2H-tungsten diselenide by DD-r2SCANH with spin-orbit coupling → bandgap difference (lowest direct − fundamental, DD-r2SCANH) 0.29 eV
InZrS3Cl (P21/m) by r²SCAN → volume per atom 25 Å³ per atom